Crystal & Symmetry & System & Theory & Result \\
\hline
tetragonal barium lead titanium oxide (BaPbTi2O6) & P4/mmm & on the lattice of SrPbTi2O6 & r²SCAN & mean distance to the nearest neighbour 2.119 Å; mean distance from the Ba site to its 12 nearest neighbours 2.790 Å \\
trigonal NaAg2Br2I & P3m1 & +2% biaxial strain in the (11-20) plane & PBEsol & volume 26.0 Å³/atom \\